First-principles data

When ordered Al2CSe0.5S0.5 (space group I-4) is calculated with AFQMC on cohesion (with the RPA's size correction), the AFQMC atomization energy per atom is 5.05 eV per atom and the correlation fraction of the cohesive energy (E_coh^corr/E_coh) is 33 %.
We ran AFQMC on cohesion (with the RPA's size correction) on Ga2ZnGeN4 (space group I-42m) and found that its AFQMC atomization energy per atom is 4.351 eV per atom and its correlation fraction of the cohesive energy (E_coh^corr/E_coh) is 48 %.
We ran AFQMC on cohesion (with the RPA's size correction) on AlCuGeTe4 (space group I-4) and found that its AFQMC atomization energy per atom is 3.24 eV per atom and its correlation fraction of the cohesive energy (E_coh^corr/E_coh) is 53 %.
When Hg2GeSe4 (space group I-4) is calculated with AFQMC on cohesion (with the RPA's size correction), the AFQMC atomization energy per atom is 2.511 eV per atom and the correlation fraction of the cohesive energy (E_coh^corr/E_coh) is 59 %.
We ran AFQMC on cohesion (with the RPA's size correction) on AlCuSeS (space group I2_12_12_1) and found that its AFQMC atomization energy per atom is 4.127 eV per atom and its correlation fraction of the cohesive energy (E_coh^corr/E_coh) is 40 %.
When germanium ditelluride (space group I-42d) is calculated with AFQMC on cohesion (with the RPA's size correction), the AFQMC atomization energy per atom is 2.955 eV per atom and the correlation fraction of the cohesive energy (E_coh^corr/E_coh) is 61 %.
We ran AFQMC on cohesion (with the RPA's size correction) on Cd(NH2)I (space group Pmma) and found that its AFQMC atomization energy per atom is 2.842 eV per atom and its correlation fraction of the cohesive energy (E_coh^corr/E_coh) is 39 %.
When InF3 (space group R-3c) is calculated with AFQMC on cohesion (with the RPA's size correction), the AFQMC atomization energy per atom is 4.032 eV per atom and the correlation fraction of the cohesive energy (E_coh^corr/E_coh) is 30 %. In experiments on it, the cohesive energy is 4.31 eV per atom (heats of formation).
When lithium metaborate (space group I-42d) is calculated with AFQMC on cohesion (with the RPA's size correction), the AFQMC atomization energy per atom is 5.918 eV per atom and the correlation fraction of the cohesive energy (E_coh^corr/E_coh) is 28 %.
We ran AFQMC on cohesion (with the RPA's size correction) on CdAgF3 (space group R3c) and found that its AFQMC atomization energy per atom is 3.19 eV per atom and its correlation fraction of the cohesive energy (E_coh^corr/E_coh) is 33.1 %.
We ran AFQMC on cohesion (with the RPA's size correction) on SrAg2Se2 (space group P-3m1) and found that its AFQMC atomization energy per atom is 3.50 eV per atom and its correlation fraction of the cohesive energy (E_coh^corr/E_coh) is 39 %.
When Zn2CaP2 (space group P-3m1) is calculated with AFQMC on cohesion (with the RPA's size correction), the AFQMC atomization energy per atom is 3.05 eV per atom and the correlation fraction of the cohesive energy (E_coh^corr/E_coh) is 45.1 %.
We ran AFQMC on cohesion (with the RPA's size correction) on ilmenite-type ZnSnO3 (space group R-3) and found that its AFQMC atomization energy per atom is 4.39 eV per atom and its correlation fraction of the cohesive energy (E_coh^corr/E_coh) is 45 %.
We ran AFQMC on cohesion (with the RPA's size correction) on monoclinic aluminum niobate and found that its AFQMC atomization energy per atom is 6.66 eV per atom and its correlation fraction of the cohesive energy (E_coh^corr/E_coh) is 37 %.
We ran AFQMC on cohesion (with the RPA's size correction) on chalcopyrite copper gallium telluride (space group I-42d) and found that its AFQMC atomization energy per atom is 3.21 eV per atom and its correlation fraction of the cohesive energy (E_coh^corr/E_coh) is 52.3 %. In experiments on CuGaTe2 (I-42d), the cohesive energy is 3.239 eV per atom (heat of atomization).
When Li5YO4 (space group P2/m) is calculated with AFQMC on cohesion (with the RPA's size correction), the AFQMC atomization energy per atom is 4.831 eV per atom and the correlation fraction of the cohesive energy (E_coh^corr/E_coh) is 33 %.
We ran AFQMC on cohesion (with the RPA's size correction) on TlLiO2 (space group I4_1/amd) and found that its AFQMC atomization energy per atom is 3.62 eV per atom and its correlation fraction of the cohesive energy (E_coh^corr/E_coh) is 54 %.
We ran AFQMC on cohesion (with the RPA's size correction) on Al2Te2Se (space group Imm2) and found that its AFQMC atomization energy per atom is 3.626 eV per atom and its correlation fraction of the cohesive energy (E_coh^corr/E_coh) is 40 %.
When PbMg2F6 (space group P4/mmm) is calculated with AFQMC on cohesion (with the RPA's size correction), the AFQMC atomization energy per atom is 4.634 eV per atom and the correlation fraction of the cohesive energy (E_coh^corr/E_coh) is 28 %.
We ran AFQMC on cohesion (with the RPA's size correction) on K3Cu3P2 (space group R-3m) and found that its AFQMC atomization energy per atom is 2.95 eV per atom and its correlation fraction of the cohesive energy (E_coh^corr/E_coh) is 59 %.
When InCdAsS (space group R3m) is calculated with AFQMC on cohesion (with the RPA's size correction), the AFQMC atomization energy per atom is 2.98 eV per atom and the correlation fraction of the cohesive energy (E_coh^corr/E_coh) is 45 %.
We ran AFQMC on cohesion (with the RPA's size correction) on Ruddlesden-Popper barium orthoplumbate (space group I4/mmm) and found that its AFQMC atomization energy per atom is 4.871 eV per atom and its correlation fraction of the cohesive energy (E_coh^corr/E_coh) is 45 %.
When ordered Mg0.5Cd0.5Se (space group P-4m2) is calculated with AFQMC on cohesion (with the RPA's size correction), the AFQMC atomization energy per atom is 3.08 eV per atom and the correlation fraction of the cohesive energy (E_coh^corr/E_coh) is 33.1 %.
When Na3As-type lithium phosphide is calculated with AFQMC on cohesion (with the RPA's size correction), the AFQMC atomization energy per atom is 2.918 eV per atom and the correlation fraction of the cohesive energy (E_coh^corr/E_coh) is 39 %.
We ran AFQMC on cohesion (with the RPA's size correction) on cubic cadmium fluoride and found that its AFQMC atomization energy per atom is 3.433 eV per atom and its correlation fraction of the cohesive energy (E_coh^corr/E_coh) is 32 %. When it is measured, the cohesive energy is 229.8 kcal/mol.
We ran AFQMC on cohesion (with the RPA's size correction) on Ca2SrP2 (space group P-3m1) and found that its AFQMC atomization energy per atom is 3.735 eV per atom and its correlation fraction of the cohesive energy (E_coh^corr/E_coh) is 36 %.
We ran AFQMC on cohesion (with the RPA's size correction) on rock-salt calcium oxide and found that its AFQMC atomization energy per atom is 5.52 eV per atom and its correlation fraction of the cohesive energy (E_coh^corr/E_coh) is 32.9 %. In the lab, it shows a cohesive energy of 254 kcal/mol (six-coordinate structure).
When silicon dicarbodiimide (space group Pn-3m) is calculated with AFQMC on cohesion (with the RPA's size correction), the AFQMC atomization energy per atom is 5.70 eV per atom and the correlation fraction of the cohesive energy (E_coh^corr/E_coh) is 39 %.
We ran AFQMC on cohesion (with the RPA's size correction) on GaCd2CuSe4 (space group I-42m) and found that its AFQMC atomization energy per atom is 3.069 eV per atom and its correlation fraction of the cohesive energy (E_coh^corr/E_coh) is 43 %.
When chalcopyrite SnMgAs2 is calculated with AFQMC on cohesion (with the RPA's size correction), the AFQMC atomization energy per atom is 3.128 eV per atom and the correlation fraction of the cohesive energy (E_coh^corr/E_coh) is 49 %.
We ran AFQMC on cohesion (with the RPA's size correction) on ordered Ga0.5Al0.5Sb (space group R3m) and found that its AFQMC atomization energy per atom is 3.31 eV per atom and its correlation fraction of the cohesive energy (E_coh^corr/E_coh) is 50 %.
We ran AFQMC on cohesion (with the RPA's size correction) on Li2ZnGeS4 (space group I-42m) and found that its AFQMC atomization energy per atom is 3.65 eV per atom and its correlation fraction of the cohesive energy (E_coh^corr/E_coh) is 36 %.